Computed values

| crystal | symmetry | system | functional | remark | result |
|---|---|---|---|---|---|
| LiRhIn2 | Fm-3m, no. 225 | DFT-r2SCAN optimised crystal structure | hybrid DFT (HSE06) | - | product ρλ of resistivity and mean free path (constant mean free path) 9.44 ×10⁻¹⁶ Ω m² |
| reaction NbCl5(g) + Si2H6(g) → Nb(SiH3)Cl4(g) + SiH3Cl(g) | - | - | PBE0-D3(BJ)//ωB97X-D3(BJ) | not checked against measurements | reaction enthalpy at 298 K 8.0 kJ/mol |